DFT results

Formula	Space group	System	Method	Remark	Result
TiNbAlC	#187	-	GGA-PBE	-	density of states within about 0.2 eV of the Fermi energy 0.359 states/eV per atom; G_Hill 115.3 GPa; Hill-averaged Young's modulus 279.3 GPa; stiffness matrix element C11 316.2 GPa; stiffness matrix element C12 87.94 GPa; stiffness matrix element C13 90.65 GPa
V2MnFe	#123	(110)-oriented surface, d_slab = 4.0 Å	GGA-PBEsol	doubtful	density of states within about 0.2 eV of the Fermi energy 1.166 states/eV per atom
ThCr2Si2-type YIr2Si2	-	(100)-oriented surface, d_slab = 6.0 Å	r²SCAN	doubtful	density of states within about 0.2 eV of the Fermi energy 0.506 states/eV per atom
PtHg2GaPb2	R-3m	-	r²SCAN	-	density of states within about 0.2 eV of the Fermi energy 0.360 states/eV per atom
NbWS4	Cm	-	RPBE	-	density of states within about 0.2 eV of the Fermi energy 0.452 states/eV per atom
WMo2	#164	(11-20)-oriented surface, d_slab = 11.2 Å	GGA-PBE	doubtful	density of states within about 0.2 eV of the Fermi energy 0.740 states/eV per atom
TiMoSi4	#22	(110)-oriented surface, d_slab = 4.0 Å	GGA-PBE	-	density of states within about 0.2 eV of the Fermi energy 0.608 states/eV per atom
Cu2GaBi	P-6m2	(11-20) surface, 4.1 Å film	GGA-PBEsol	doubtful	density of states within about 0.2 eV of the Fermi energy 0.098 states/eV per atom
SiC	#194	-	PBE+D3	-	density of states within about 0.2 eV of the Fermi energy 0.114 states/eV per atom
AuCu3-type ScIn3	-	(111)-oriented surface, d_slab = 10.3 Å	r²SCAN	doubtful	density of states within about 0.2 eV of the Fermi energy 0.486 states/eV per atom
NbMoAs2	#187	(11-20)-oriented surface, d_slab = 9.5 Å	DFT-LDA	-	density of states within about 0.2 eV of the Fermi energy 0.743 states/eV per atom
orthorhombic NiGe	-	(100)-oriented surface, d_slab = 10.6 Å	DFT-LDA	-	density of states within about 0.2 eV of the Fermi energy 0.424 states/eV per atom
CuAuSn	I4/mmm	(001) surface, 6.4 Å film	r²SCAN	doubtful	density of states within about 0.2 eV of the Fermi energy 0.337 states/eV per atom
CoPtSi2	Pmc21	-	GGA-PBEsol	-	density of states within about 0.2 eV of the Fermi energy 0.227 states/eV per atom
NiCuAl2	#8	(010)-oriented surface, d_slab = 4.4 Å	GGA-PBE	doubtful	density of states within about 0.2 eV of the Fermi energy 0.485 states/eV per atom
LiCd	Fd-3m	(110) surface, 9.2 Å film	PBE+D3(BJ)	-	density of states within about 0.2 eV of the Fermi energy 0.332 states/eV per atom
YTe	#194	(11-20)-oriented surface, d_slab = 6.4 Å	GGA-PBE	-	density of states within about 0.2 eV of the Fermi energy 0.816 states/eV per atom
ScVAl2	#47	-	GGA-PBE	-	density of states within about 0.2 eV of the Fermi energy 0.820 states/eV per atom; average Fermi velocity 2.772 10⁵ m/s
Ru2B3	#194	(10-10)-oriented surface, d_slab = 7.5 Å	GGA-PBEsol	-	density of states within about 0.2 eV of the Fermi energy 0.383 states/eV per atom
LiAu3	-	(111)-oriented film, ~9 Å thick, outermost Au replaced by Al	GGA-PBEsol	-	density of states within about 0.2 eV of the Fermi energy 0.366 states/eV per atom
CrSi	#198	(001)-oriented surface, d_slab = 4.5 Å	GGA-PBEsol	doubtful	density of states within about 0.2 eV of the Fermi energy 0.605 states/eV per atom
ThAgPO	-	(100)-oriented film, slab thickness of about 8 Å, surface indexed in the ordered cell	GGA-PBEsol	-	density of states within about 0.2 eV of the Fermi energy 0.132 states/eV per atom
C49 TiSi2	Cmcm	(100) surface, 3.5 Å film	r²SCAN	-	density of states within about 0.2 eV of the Fermi energy 1.047 states/eV per atom
marcasite-type NiSb2	-	(010)-oriented surface, d_slab = 15.9 Å	GGA-PBE	-	density of states within about 0.2 eV of the Fermi energy 0.506 states/eV per atom
TiSn2Se6	#12	-	DFT-LDA	-	density of states within about 0.2 eV of the Fermi energy 0.299 states/eV per atom
1T-TiSe2	-	nanosheet, 1-layer	optB88-vdW	-	density of states within about 0.2 eV of the Fermi energy 0.319 states/eV per atom
Au	#225	(111)-oriented surface, d_slab = 14.1 Å	r²SCAN	-	density of states within about 0.2 eV of the Fermi energy 0.270 states/eV per atom
ThN	-	(001)-oriented film, around 13 Å in thickness	GGA-PBEsol	-	density of states within about 0.2 eV of the Fermi energy 0.411 states/eV per atom
HfTiSi4	#38	(010)-oriented surface, d_slab = 3.6 Å	GGA-PBE	-	density of states within about 0.2 eV of the Fermi energy 0.910 states/eV per atom
NbIr3	-	(111)-oriented film, ~9 Å thick, outermost Ir replaced by Rh	GGA-PBEsol	-	density of states within about 0.2 eV of the Fermi energy 0.908 states/eV per atom
W2MoSi6	#12	(100)-oriented surface, d_slab = 5.9 Å	rev-vdW-DF2	-	density of states within about 0.2 eV of the Fermi energy 0.453 states/eV per atom
Fe2CoPd	#123	(110)-oriented surface, d_slab = 7.8 Å	GGA-PBE	-	density of states within about 0.2 eV of the Fermi energy 0.862 states/eV per atom; spin polarisation of the electronic states near the Fermi level -60.67 %; maximum local spin moment 2.985 μB